r²SCAN+rVV10 run on C4H14CdCl4N2 (P21/c), (010) surface, ending in Cl over H, from the bulk band edges finished: electron affinity = 3.05 eV
HSE run on thallium hexachloroplatinate(111) surface (Fm3̄m, No. 225), outermost layer TlCl₃, subsurface Pt, from the bulk band edges finished: electron affinity = 4.97 eV
r²SCAN run on beta-SbO2 (C2/c), (100) surface, ending in half a plane of Sb over O, from the bulk band edges finished: electron affinity = 3.30 eV
HSE run on hexagonal mercuric oxide(112̄0) surface, outermost layer HgO₂, subsurface 2 Hg, from the bulk band edges finished: electron affinity = 4.61 eV
HSE run on In₂TiO₃(100) surface (Pnma, No. 62), outermost layer O, subsurface O and In, from the bulk band edges finished: electron affinity = 3.43 eV
HSE run on C₁₆H₁₂N₂O₅Pb(010) surface (C2/c, No. 15), outermost layer 2 O, subsurface 2 H, from the bulk band edges finished: electron affinity = 3.18 eV
HSE run on LaMg2ZnP3 (P63/mmc), (10-12) surface, ending in half a plane of P over Mg, from the bulk band edges finished: electron affinity = 3.88 eV
HSE run on CaBiO(PO₄) (P1̄, No. 2), (010) face, outermost layer O, subsurface P, from the bulk band edges finished: electron affinity = 3.45 eV
HSE run on BaSr₃O₄(010) surface (Cmmm, No. 65), outermost layer Sr₂O₂, subsurface BaSrO₂, from the bulk band edges finished: electron affinity = 0.36 eV
HSE run on CuGaTeSe(101) surface (I2₁2₁2₁, No. 24), outermost layer Cu, subsurface Se, from the bulk band edges finished: electron affinity = 4.08 eV
r²SCAN run on sodium metathioborate(112̄0) surface (R3̄c, No. 167), outermost layer Na₂S, subsurface S, from the bulk band edges finished: electron affinity = 1.81 eV
r²SCAN run on AgBi₃O₂(PO₄)₂(001) surface (P1, No. 1), outermost layer Ag, subsurface O, from the bulk band edges finished: electron affinity = 2.74 eV
r²SCAN+rVV10 run on Al₄Sb₃As(210) surface (P4̄3m, No. 215), outermost layer Al, subsurface 2 Sb, from the bulk band edges finished: electron affinity = 3.84 eV
r²SCAN run on KBaAsO₄(100) surface (Pnma, No. 62), outermost layer Ba (out of BaO), subsurface O (out of BaO), K, O, 2 O, As, As, 2 O, O, K, BaO, BaO and K, from the bulk band edges finished: electron affinity = -0.23 eV
r²SCAN run on hafnium disulfide(111) surface (Fd3̄m, No. 227), outermost layer a half layer of Hf, subsurface 4 S, from the bulk band edges finished: electron affinity = 3.84 eV
HSE run on Ba₃GeO₅(100) surface (I4/mcm, No. 140), outermost layer Ba, subsurface 2 O, from the bulk band edges finished: electron affinity = -0.45 eV
HSE run on MgCl2·H2O (Pnma), (102) surface, ending in half a plane of Cl over Cl, from the bulk band edges finished: electron affinity = 1.86 eV
r²SCAN run on CaWON2 (Pmc21), (010) surface, ending in O over Ca, from the bulk band edges finished: electron affinity = 3.28 eV
HSE run on LaYS3 (P21/m), (001) surface, ending in S over Y, from the bulk band edges finished: electron affinity = 4.04 eV
HSE run on Nd₂NCl₃(100) surface (Pbcn, No. 60), outermost layer Cl, subsurface Nd, from the bulk band edges (remark: 4f levels left out) finished: electron affinity = 2.91 eV
HSE run on AgCuInF6 (C2/c), (110) surface, ending in CuF2 (out of CuInF3) over F, InF (out of CuInF3) and Ag2F4, from the bulk band edges finished: electron affinity = 2.86 eV
r²SCAN+rVV10 run on Ga₂AlAsSe₃(010) surface (Cm, No. 8), outermost layer Ga₂AlAsSe₃, subsurface Ga₂AlAsSe₃, from the bulk band edges finished: electron affinity = 4.46 eV
HSE run on HgBeS₂(110) surface (Pna2₁, No. 33), outermost layer BeS, subsurface BeS, from the bulk band edges finished: electron affinity = 4.12 eV
r²SCAN+U run on AgFe(SO₄)₂(101) surface (C2/m, No. 12), outermost layer O, subsurface O and 2 O, from the bulk band edges finished: electron affinity = 6.00 eV